The (101) surface of Tl2MnCl2Br4 in I4/mmm (22.8 Å film) was studied in HISS, where its largest local magnetic moment (spin contribution) equals 3.546 μB.

ordered Cd0.5Hg0.5S in P4/mmm was studied in DFT-r2SCAN, where its density of states within about 0.4 eV of the Fermi energy equals 0.214 states/eV per atom and its ΔH_mix relative to CdS (Fm-3m) and HgS (Fm-3m) equals 6.709 meV/atom.

SrZn11 in I41/amd was studied in DFT-HSE06, where its density of states within about 0.4 eV of the Fermi energy equals 0.173 states/eV per atom.

Within DFT-PBEsol, Sc2RuGeSi in C2/m is found to have an incompressibility of 126 GPa.

Within DFT-HSE06, Ge at the As position (Ge_As) (site 7 of 7) in In5Ga2As7 in P1 (1/14 substitution) is found to have a theoretical widest band gap in the vicinity of the Fermi level of 0.394 eV and a theoretical E_LUMO − E_HOMO of 0.000 eV.

Within PET-MAD-S 1.6 (machine-learned potential), Pt2TeSe in P-6m2 is found to have a cell volume per atom of 20 Å³/atom.

Within DFT-HSE06, a neutral Ti-site vacancy (V_Ti) in TiAl5 in Cmmm (cell size N_atoms = 36) is found to have a density of states within about 0.4 eV of the Fermi energy of 0.413 states/eV per atom.

Within HSE12s, the (11-20) surface of LaNiCuGa in R3m (8.4 Å film) is found to have a WF of 3.5 eV.

Within DFT-r2SCAN, Rb2Ni3S4 (110) in Fmmm (slab thickness = 7.5 Å) is found to have a net magnetic moment μ of 0.1 μ_B/atom.

Within DFT-r2SCAN, a neutral Mg-on-Zr antisite (site 2 of 2) in MgZr3N in Pmmm (30-atom cell) is found to have a density of states within about 0.4 eV of the Fermi energy of 0.588 states/eV per atom.

Rb2RuCl5Br (100) in I4mm (slab thickness = 14.1 Å) was studied in SevenNet-0 (machine-learned potential), where its specific surface energy equals 0.1 J/m².

Within DFT-r2SCAN, S at the Se position (S_Se) (site 2 of 2) in ordered PbSe0.5Te0.5 in P2/m (1/6 substitution) is found to have a cell parameter a of 7.760 angstrom, a unit cell dimension b of 4.480 angstrom, a c of 11.09 angstrom, a ⟨d⟩ from the doped site to its 6 NNs of 3.090 angstrom and a relative change in volume per atom of 0.131 %.

Mo3Ge2Si4 in I4/mmm was studied in DFT-HSE06, where its stiffness matrix element C33 equals 498.8 GPa, its stiffness matrix element C44 equals 206.3 GPa and its Voigt-Reuss-Hill Poisson ratio ν_VRH equals 0.159.

PdCu5Zn6 in Cmmm was studied in DFT-PBEsol (remark: without LO-TO splitting), where its ω_max(Γ) equals 225 cm-1.

InVSe2 (11-20) in P-6m2 (slab thickness = 4.9 Å) was studied in DFT-HSE06 (remark: doubtful), where its theoretical min. direct gap equals 0.619 eV.

Within MACE-MPA-0 (machine-learned potential), Ba2YSnO6 in Fm-3m is found to have a Voigt–Reuss–Hill shear modulus of 50.97 GPa, a Young's modulus (Voigt–Reuss–Hill average) of 132.2 GPa, a stiffness matrix element C11 of 195.8 GPa, a stiffness matrix element C12 of 64.26 GPa, a stiffness matrix element C44 of 42.96 GPa and a Voigt-Reuss-Hill Poisson ratio ν_VRH of 0.296.